DFT results

## polar orthorhombic (Pca21) ZrO2 with Be on 6.25% of the cation sites and compensating vacancies on 3.12% of the O sites, zero stress, one Zr30Be2O62 SQS supercell, coherent switching, oxygen moving across the cation planes, Pbcm pathway
r2SCAN+rVV10 results
V‡ per cation site: 33.24 Å³
computed band gap (at the transition state): 3.70 eV

## clean TiSi2(001) with the C54 structure, MoCl5 adsorbed on a full inhibitor layer of (dimethylamino)trimethylsilane (bound by SiMe3(NMe2) → SiC3H9* + C2H6N*; 1.3 per nm²), less one molecule per cell,, A = 1.57 nm² per cell
r2SCAN+rVV10 results
remark: the inhibitors move aside, over an unknown barrier; the slab has a lower form
shortest distance from the molecule's Cl to the surface's Ti: 2.35 Å
shortest distance from the molecule's Mo to the surface's Si: 2.51 Å
precursor Mo height above the top non-hydrogen atom of the undisturbed layer: -1.3 Å
total Bader charge of the adsorbed molecule: -1.96 e

## fluorinated (111) surface of cubic bixbyite In2O3, 3.4 F atoms/nm², reaction In* + 3 F* + NH3(g) → In vacancy + InF3(NH3)(g) at a top In atom (originally bonded to 3 O and 3 F), surface area of 1.78 nm² per cell
ωB97M-V//r2SCAN+rVV10 results
remark: not checked against measurements
overall reaction energy, normalised to the number of atoms removed: 5.16 eV

## amorphous SiO2 with 4.1 OH per nm², (tert-butyl)phosphine adsorbed, 1.45 nm² cell
r2SCAN+rVV10 results
remark: one patch of a glass that a learned potential made; the slab has a lower form
shortest distance from the molecule's P to the surface's H: 2.24 Å
total Bader charge of the adsorbed molecule: 0.10 e